Simulation summary

formula & symmetry & system & functional & remark & result \\
\hline
SiO$_{2}$ on the {0001} faces of 4H-SiC (structural model 4) & - & added O atom (bonded to 3 Si at 1.78 to 1.85 Å; 1.5 Å into the 4H-SiC from the interface at the Si face (0001) of 4H-SiC) at a regular C-C bond with added O (charge +2; 0.9 Å into the 4H-SiC from the interface at the Si face (0001) of 4H-SiC) in a stack & HSE06 ΔSCF & atoms' shifts narrowly missed their lab check; one small model of the interface; atoms move off their sites; the passivant doesn't stay bonded at the defect; a bond of the stack has broken; the named bond stays whole, and another breaks; includes this model's interface dipole & O 1s chemical shift from the average binding energy in the bulk-like region of the amorphous SiO$_{2}$ in the absence of the defect 1.61 eV \\
amorphous In-Ga-Zn oxide (In:Ga:Zn = 1:2:1) & - & O atom (neighbours Ga at 1.83 Å (which has 4 O), Ga at 1.85 Å (5 O), Zn at 1.97 Å (4 O), Ga at 2.31 Å (4 O); 3.03 Å from the defect) at an O vacancy (charge 0; the missing O was bonded to 1 In and 2 Ga; nearest metals Ga at 1.5 Å, Ga at 1.6 Å, In at 2.3 Å, Zn at 2.9 Å and Zn at 2.9 Å) & r2SCAN ΔSCF & not checked against measurements; a learned potential made the glass & O 1s BE shift vs. mean O BE of the defect-free film -0.04 eV \\
hydroxylated α-cristobalite SiO$_{2}$(101) (single silanols, 4.9 OH/nm²) & - & O atom (in C4H10AlO3; bonded to O and C) of the adsorbed product of the step O-AlEt2* + O3 → O-AlEt(OOOEt)* (earlier: AlEt3 monomer binds at O-H and loses Et as C2H6), adsorbate coverage of 0.61 per nm² & PBEsol ΔSCF on r2SCAN+rVV10 geometries & not checked against measurements; the product may have lower forms & BE(O 1s) − BE(O 1s, O bonded to O in O$_{3}$ gas) -2.99 eV \\
amorphous mixed oxide of indium, gallium and zinc in the atomic proportions 3:1:2 & - & O atom (neighbours Ga at 1.95 Å (which has 4 O), In at 2.15 Å (5 O), In at 2.17 Å (6 O), Zn at 2.28 Å (4 O); 2.02 Å from the defect) at an O vacancy holding one H (charge -1; as H on metal; the missing O was bonded to 1 In and 2 Zn; nearest metals Zn at 1.8 Å, Zn at 2.0 Å, In at 2.1 Å, In at 3.3 Å and Ga at 3.4 Å) & r2SCAN ΔSCF & not checked against measurements; a learned potential made the glass; it may ionize in a larger cell; metals trap two of the electrons, and in HSE06 such forms are almost never as stable as charge +1; without the cell's charged background, about 0.2 eV higher per unit of positive charge & O 1s BE shift vs. mean O BE of the defect-free film -0.40 eV \\
slab of GaN with SiO$_{2}$-covered polar faces & - & O atom (bonded to 1 Si at 1.59 Å and 1 Ga at 1.79 Å with an angle of 121°; 3.0 Å from the defect's centre; 1.3 Å into the amorphous SiO2 from the interface at the N face (000-1) of GaN) at an N dangling bond (backed by three Ga) with O in place of the N (charge 0; 1.0 Å into the GaN from the interface at the N face (000-1) of GaN) in a stack & PBEsol ΔSCF on HSE06 geometries & atoms' shifts narrowly missed their lab check; one small model of the interface & O 1s chemical shift from the average binding energy in the bulk-like region of the amorphous SiO$_{2}$ in the absence of the defect -1.18 eV; O 1s initial-state shift with respect to the average binding energy in the interior of the amorphous SiO$_{2}$ without the defect -0.31 eV; total minus initial-state O 1s BE shift, both measured from the mean line inside the amorphous SiO$_{2}$ with the defect absent -0.87 eV \\
bilayer of a-SiO$_{2}$ on top of a-InGaZnO$_{4}$ & - & O atom (bonded to 1 Ga at 1.89 Å, 1 Zn at 2.07 Å and 1 In at 2.07 Å; 2.8 Å from the defect's centre; 2.5 Å into the amorphous InGaZnO4 from the interface) at an O vacancy with added N (charge -1; at the interface) in a stack & PBEsol ΔSCF on HSE06 geometries & atoms' shifts narrowly missed their lab check; one small model of the interface; includes a wider rearrangement of the stack & ΔBE (O 1s, same atom, with defect minus without) -0.41 eV; O 1s initial-state shift referenced to the same atom without the defect -0.27 eV; ΔE$_{B}$^final(O 1s), screening term only, vs. the same atom without the defect -0.14 eV \\
monoclinic hafnium oxide & P2$_{1}$/c & C$_{\mathrm{O}}$-La$_{\mathrm{Hf}}$ pair, charge -1, on the O site with 4 Hf at 2.14 to 2.25 Å, atom: O with 2 Hf at 1.98 to 2.08 Å and 1 La at 2.30 Å, 2.3 Å from the defect & r2SCAN ΔSCF & such values missed their lab check & O 1s core-level shift relative to the same site in the perfect crystal -0.72 eV; O 1s BE shift referenced to the mean over O sites in the pristine host -0.96 eV; initial-state O 1s binding-energy shift with respect to the corresponding site in the pristine crystal -0.67 eV; final-state term of the O 1s CLS (referenced to the equivalent site in the defect-free bulk) -0.05 eV \\
amorphous In-Ga oxide (In:Ga = 1:1) & - & O atom (of a hydroxyl; neighbours Ga at 1.87 Å (which has 4 O), In at 2.16 Å (5 O); H at 0.996 Å; 1.0 Å from the defect) at interstitial H (charge +1; as a hydroxyl; nearest metals Ga at 2.3 Å, Ga at 2.5 Å, In at 2.7 Å, In at 2.8 Å and Ga at 3.3 Å) & LAK ΔSCF on r2SCAN geometries & a learned potential made the glass; includes a lasting rearrangement of the glass; without the cell's charged background, about 0.2 eV higher per unit of positive charge & O 1s BE shift vs. mean O BE of the defect-free film 1.46 eV \\
alpha-alumina & - & Hf$_{\mathrm{Al}}$-O$_{\mathrm{i}}$ pair, charge +1, atom: O with 1 O at 1.43 Å, 1 Al at 1.73 Å and 1 Hf at 2.25 Å, part of the defect & r2SCAN ΔSCF & such values missed their lab check & O 1s XPS chemical shift relative to the defect-free host 1.99 eV; O 1s BE shift due to initial-state effects, relative to the perfect lattice 2.17 eV; final-state term of the O 1s CLS (referenced to the defect-free bulk) -0.18 eV \\
amorphous In-Ga-Zn oxide (In:Ga:Zn = 3:2:1) & - & O atom (neighbours Ga at 1.81 Å (which has 4 O), Ga at 1.88 Å (5 O), In at 2.10 Å (6 O); 3.44 Å from the defect) at an O vacancy (charge 0; the missing O was bonded to 3 In and 1 Ga; nearest metals In at 1.9 Å, In at 2.1 Å, In at 2.4 Å, Ga at 2.4 Å and Ga at 3.7 Å) & LAK ΔSCF on r2SCAN geometries & not checked against measurements; a learned potential made the glass; it may ionize in a larger cell & O 1s BE shift vs. mean O BE of the defect-free film -0.84 eV \\
bare anatase TiO2(101) & - & O atom (bonded to H and C, and to Ti of the surface) of intact adsorbed EtOH, coverage 0.86 per nm² & PBEsol ΔSCF on r2SCAN+rVV10 geometries & not checked against measurements & ΔE$_{B}$(O 1s) relative to O bonded to H and C in gas-phase EtOH -0.02 eV \\
SiO$_{2}$-capped Si$_{0.75}$Ge$_{0.25}$(001) pseudomorphically strained to silicon & - & O atom (bonded to 3 Si at 1.76 to 1.88 Å; 2.6 Å from the defect's centre; 1.6 Å into the Si0.75Ge0.25 from the interface) at interstitial H (charge +1; 0.4 Å into the amorphous SiO2 from the interface) in a stack & r2SCAN ΔSCF on HSE06 geometries & atoms' shifts narrowly missed their lab check; one small model of the interface; the alloy is an ordered stand-in; includes a wider rearrangement of the stack; a final state kept from drawing electrons into an empty level & ΔBE (O 1s, same atom, with defect minus without) 2.12 eV \\
orthorhombic-phase (100) Hf$_{0.5}$Zr$_{0.5}$O$_{2}$ on top of a-SiO$_{2}$ & - & O atom (bonded to 2 Hf at 2.14 to 2.30 Å and 2 Zr at 2.21 to 2.33 Å; 4.6 Å from the defect's centre; 2.3 Å into the orthorhombic Hf0.5Zr0.5O2 from the interface) at an O vacancy (charge 0; 1.9 Å into the amorphous SiO2 from the interface) in a stack & r2SCAN ΔSCF on HSE06 geometries & atoms' shifts narrowly missed their lab check; one small model of the interface; the alloy is an ordered stand-in & ΔBE O 1s vs. the mean reference line in pristine orthorhombic Hf$_{0.5}$Zr$_{0.5}$O$_{2}$ 0.08 eV \\
amorphous InGaO_x (In/Ga = 1/5) & - & O atom (of a hydroxyl; neighbours Ga at 1.91 Å (which has 5 O), Ga at 1.96 Å (5 O); H at 0.986 Å; 0.99 Å from the defect) at interstitial H (charge -1; as a hydroxyl; nearest metals Ga at 2.4 Å, Ga at 2.5 Å, Ga at 2.5 Å, Ga at 2.7 Å and Ga at 2.8 Å) & r2SCAN ΔSCF & a learned potential made the glass; metals trap two of the electrons, and in HSE06 such forms are almost never as stable as charge +1; without the cell's charged background, about 0.2 eV higher per unit of positive charge & O 1s BE shift vs. mean O BE of the defect-free film 1.26 eV \\
SiO$_{2}$/Si$_{3}$N$_{4}$ & - & added O atom (bonded to 2 Si at 1.61 to 1.79 Å with an angle of 148°; 2.6 Å into the amorphous Si3N4 from the interface) at interstitial O (charge -2; 2.6 Å into the amorphous Si3N4 from the interface) in a stack & r2SCAN ΔSCF on HSE06 geometries & atoms' shifts narrowly missed their lab check; one small model of the interface; includes this model's interface dipole & O 1s chemical shift from the average binding energy in the bulk-like region of the amorphous SiO$_{2}$ in the absence of the defect -2.72 eV \\
clean Mo(110) & - & O atom (bonded to S, and to 2 Mo of the surface; one of 2 alike) of intact adsorbed SO2, adsorbate coverage of 0.89 per nm² & PBEsol ΔSCF on r2SCAN+rVV10 geometries & not checked against measurements; at best metastable, as a reacted form is lower & BE(O 1s) + Φ(adsorbate-free surface) − BE(O 1s, O bonded to S in SO$_{2}$ gas) -4.02 eV \\
a-InGaZnO$_{4}$ (cooling rate 3 K/ps) & - & O atom (neighbours Ga at 1.82 Å (which has 4 O), Ga at 1.88 Å (4 O), In at 2.22 Å (6 O); 1.54 Å from the defect) at an O vacancy with one H 4.4 Å away (charge +1; as H on metal; the missing O was bonded to 2 Ga and 1 Zn; the metals nearest to the vacant site are Ga at 1.8 Å, Ga at 2.0 Å, Zn at 2.7 Å, Zn at 2.9 Å and Zn at 3.2 Å) & r2SCAN ΔSCF & not checked against measurements; a learned potential made the glass; without the cell's charged background, about 0.2 eV higher per unit of positive charge & O 1s BE shift vs. mean O BE of the defect-free film 0.60 eV \\
TiN(001)/a-SiO$_{2}$/TiN(001) (+1.7 O/nm²) & - & O atom (bonded to 1 Si at 1.61 Å and 1 Ti at 1.89 Å with an angle of 116°; 4.2 Å from the defect's centre; 1.9 Å into the amorphous SiO2 from the electrode's outer plane) at La on Si's site (2.9 Å into the amorphous SiO2 from the electrode's outer plane) in a stack & LAK ΔSCF on r2SCAN geometries & atoms' shifts narrowly missed their lab check; one small model of the interface; atoms move off their sites & ΔBE (O 1s, same atom, with defect minus without) -2.74 eV \\
TiN(001)/a-HfO$_{2}$/TiN(001) stack & - & O atom (bonded to 2 Hf at 1.90 to 1.97 Å with an angle of 132°; 2.3 Å from the defect's centre; 2.3 Å into the amorphous HfO2 from the electrode's outer plane) at a Ti vacancy (in the electrode's outer plane) in a stack & PBEsol ΔSCF on r2SCAN geometries & atoms' shifts narrowly missed their lab check; one small model of the interface; the stack has a lower, rebuilt form; the shift's zero is unsure by a few tenths of an eV & shift in the oxygen 1s core-electron binding energy from its mean between 3 and 5.5 Å from the metal in defect-free amorphous HfO$_{2}$ -1.27 eV; initial-state part of the O 1s XPS chemical shift, measured from the mean line position 3–5.5 Å away from the metal in amorphous HfO$_{2}$ with the defect absent -1.29 eV; final-state contribution to the O 1s core-level shift relative to the average line 3 to 5.5 Å from the metal in defect-free amorphous HfO$_{2}$ 0.02 eV \\
amorphous In-Zn oxide (In:Zn = 1:2) & - & O atom (neighbours Zn at 1.98 Å (which has 4 O), Zn at 1.99 Å (4 O), Zn at 2.00 Å (4 O), In at 2.08 Å (5 O); 2.38 Å from the defect) at an O vacancy (charge +2; the missing O was bonded to 2 In and 2 Zn; nearest metals In at 2.4 Å, Zn at 2.5 Å, Zn at 2.7 Å, In at 2.8 Å and Zn at 2.9 Å) & HSE06 ΔSCF on r2SCAN geometries & not checked against measurements; a learned potential made the glass; includes a lasting rearrangement of the glass; without the cell's charged background, about 0.2 eV higher per unit of positive charge & O 1s BE shift vs. mean O BE of the defect-free film 0.15 eV \\
hydroxylated hexagonal La$_{2}$O$_{3}$(0001) surface at a coverage of 10.0 OH nm⁻² & - & surface O atom (bonded to 4 La; 3.4 Å below the adsorbate-free surface's top heavy atom) beside reacted SiCl4 (split into Cl3Si (on O) and Cl (on La)), adsorbate coverage of 0.83 per nm² & r2SCAN ΔSCF on r2SCAN+rVV10 geometries & its lab check passed, but had no case like this; one of several forms of this termination; the surface is metastable, as it has a lower form; the substrate's O line converged slowly; other products may be lower; a little less sure, as it converged slowly & O 1s BE shift from the substrate signal -0.47 eV; O 1s final-state shift vs. the substrate line -0.20 eV \\
baddeleyite (zirconia) & - & Y$_{\mathrm{Zr}}$-Y$_{\mathrm{Zr}}$ pair, charge 0, atom: O with 1 O at 1.49 Å, 2 Zr at 2.24 to 2.26 Å and 1 Y at 2.34 Å, 2.3 Å from the defect & PBEsol ΔSCF on r2SCAN geometries & such values missed their lab check; less sure, as charge may have moved towards the hole & O 1s core-level shift relative to the same site in the perfect crystal 2.68 eV; O 1s BE shift referenced to the mean over O sites in the pristine host 2.45 eV \\
bilayer of a-Al$_{2}$O$_{3}$ on top of a-InGa$_{3}$Zn$_{2}$O$_{8}$ & - & O atom (bonded to 2 Al at 1.70 to 1.81 Å with an angle of 156°; 4.7 Å from the defect's centre; 3.7 Å into the amorphous Al2O3 from the other interface) at an O vacancy (charge 0; 5.2 Å into the amorphous Al2O3 from the interface) in a stack & HSE06 ΔSCF & atoms' shifts narrowly missed their lab check; one small model of the interface & O 1s chemical shift from the average binding energy in the bulk-like region of the amorphous Al$_{2}$O$_{3}$ in the absence of the defect -1.50 eV \\
amorphous GaZnO_x (Ga/Zn = 1/1) & - & O atom (of those within 4 Å) whose 1s level changes most at interstitial H (charge -1) & HSE06 ΔSCF on r2SCAN geometries & not checked against measurements; a learned potential made the glass; without the cell's charged background, about 0.2 eV higher per unit of positive charge; some sites aren't minima in HSE06; some sites include a lasting rearrangement of the glass; most sites probably have a lower form & O 1s core-level binding energy shift relative to the O average in the defect-free film, averaged over the 6 sites bonded to 1 Ga and 3 Zn -0.26 eV \\
HZO & Pc & W$_{\mathrm{Hf}}$-Y$_{\mathrm{Hf}}$ pair, polar orthorhombic phase, Hf and Zr in alternate (001) planes, charge +1, atom: O with 1 W at 1.82 Å, 1 Zr at 2.36 Å and 1 Y at 2.40 Å, 1.8 Å from the defect & PBEsol ΔSCF on r2SCAN geometries & such values missed their lab check & O 1s core-level shift relative to the same site in the perfect crystal 1.08 eV; O 1s BE shift referenced to the mean over O sites in the pristine host 0.85 eV \\
a-Al$_{2}$O$_{3}$/bixbyite In$_{2}$O$_{3}$(001) & - & O atom (bonded to 2 Al at 1.70 to 1.72 Å with an angle of 132°; 2.9 Å from the defect's centre; 4.7 Å into the amorphous Al2O3 from the interface) at an O vacancy (charge +2; 1.9 Å into the amorphous Al2O3 from the interface) in a stack & HSE06 ΔSCF & atoms' shifts narrowly missed their lab check; one small model of the interface; includes a wider rearrangement of the stack & ΔBE (O 1s, same atom, with defect minus without) -1.37 eV \\
zircon-type hafnium silicate & - & V$_{\mathrm{Hf}}$-H$_{\mathrm{i}}$ pair, charge -1, atom: O with 1 H at 0.98 Å, 1 Si at 1.64 Å and 1 Hf at 2.28 Å, 1.0 Å from the defect & r2SCAN ΔSCF & such values missed their lab check & O 1s XPS chemical shift relative to the defect-free host 1.28 eV; O 1s BE shift due to initial-state effects, relative to the perfect lattice 0.65 eV; final-state term of the O 1s CLS (referenced to the defect-free bulk) 0.63 eV \\
bilayer of a-HfO$_{2}$ on top of a-InGa$_{3}$Zn$_{2}$O$_{8}$ & - & O atom (bonded to 3 Hf at 2.02 to 2.29 Å; 2.1 Å from the defect's centre; 5.6 Å into the amorphous HfO2 from the other interface) at an O vacancy (charge +2; 5.8 Å into the amorphous HfO2 from the interface) in a stack & r2SCAN ΔSCF on HSE06 geometries & atoms' shifts narrowly missed their lab check; one small model of the interface & O 1s chemical shift from the average binding energy in the bulk-like region of the amorphous HfO$_{2}$ in the absence of the defect 0.47 eV \\
beta-Ga2O3 & C2/m & In on Ga's site next to Si on Ga's site, charge +1, on the Ga site with 6 O at 1.94 to 2.07 Å and the Ga site with 4 O at 1.84 to 1.87 Å, atom: O with 1 Si at 1.64 Å, 1 Ga at 1.88 Å and 1 In at 2.16 Å, 1.6 Å from the defect & HSE06 ΔSCF on r2SCAN geometries & such values missed their lab check & O 1s core-level shift relative to the same site in the perfect crystal 1.17 eV; O 1s BE shift referenced to the mean over O sites in the pristine host 1.30 eV \\
amorphous GaZnO_x (Ga/Zn = 1/2) & - & O atom (neighbours Ga at 1.92 Å (which has 4 O), Ga at 1.93 Å (4 O), Zn at 1.94 Å (3 O); 2.93 Å from the defect) at an O vacancy holding one H (charge +1; as H on metal; the missing O was bonded to 1 Ga and 3 Zn; nearest metals Ga at 1.9 Å, Zn at 2.0 Å, Zn at 2.5 Å, Zn at 2.6 Å and Zn at 3.5 Å) & LAK ΔSCF on r2SCAN geometries & not checked against measurements; a learned potential made the glass; without the cell's charged background, about 0.2 eV higher per unit of positive charge & O 1s BE shift vs. mean O BE of the defect-free film 0.31 eV \\
amorphous HfO2 on amorphous InGaZnO4 & - & O atom (bonded to 4 Hf at 2.11 to 2.36 Å; 2.7 Å from the defect's centre; 3.4 Å into the amorphous HfO2 from the interface) at an O vacancy (charge +2; 1.9 Å into the amorphous HfO2 from the interface) in a stack & PBEsol ΔSCF on HSE06 geometries & atoms' shifts narrowly missed their lab check; one small model of the interface; includes a wider rearrangement of the stack; atoms move off their sites; the defect has rebonded away from its first site & O 1s chemical shift from the average binding energy in the bulk-like region of the amorphous HfO$_{2}$ in the absence of the defect 0.13 eV; O 1s initial-state shift with respect to the average binding energy in the interior of the amorphous HfO$_{2}$ without the defect 0.22 eV; total minus initial-state O 1s BE shift, both measured from the mean line inside the amorphous HfO$_{2}$ with the defect absent -0.09 eV \\
amorphous GaZnO_x (Ga/Zn = 2/1) & - & O atom (neighbours Ga at 1.87 Å (which has 4 O), Ga at 1.87 Å (4 O), Ga at 2.07 Å (3 O); 3.14 Å from the defect) at an O vacancy (charge 0; the missing O was bonded to 3 Ga; nearest metals Ga at 1.4 Å, Ga at 1.5 Å, Ga at 2.8 Å, Ga at 3.4 Å and Ga at 3.6 Å) & HSE06 ΔSCF on r2SCAN geometries & not checked against measurements; a learned potential made the glass; includes a lasting rearrangement of the glass & O 1s BE shift vs. mean O BE of the defect-free film -0.07 eV \\